Computed values

α-cristobalite SiO2(101) with 4.9 Q3 silanols (single Si-OH) per nm², reaction O-SiMe2(NMe2)* + NH2 → O-SiMe(NMe2)(CH2)* + NH3 (hydrogen abstraction by a radical; following O-H* + SiMe2(NMe2)2 → O-SiMe2(NMe2)* + HNMe2; the grafted Si is bonded to one O of the surface), 1.63 nm² simulation cell
functional: r2SCAN+rVV10
transition-state interatomic distance of the N–H bond made in the reaction: 1.32 angstrom
TS bond length of the C–H bond that is cleaved: 1.28 angstrom
lower limit of the transition-state imaginary frequency: 1342 1/cm

clean (10-10) facet of GaN, etch step *NH2 + *NH → *N + NH3(g) (NH3 forming from NH2 and a neighbouring NH; once the site has reacted with 3 HF), lateral cell size: 0.99 nm²
functional: r2SCAN+rVV10
N-H distance at the transition state (a bond that the reaction forms): 1.33 Å
scissile N–H bond length in the transition structure: 1.45 angstrom
N-Ga distance at the transition state (a bond that the reaction breaks, shorter of two): 2.02 Å
N-Ga distance at the transition state (a bond that the reaction breaks, longer of two): 2.58 Å
lower limit of the transition-state imaginary vibrational frequency: 1598 1/cm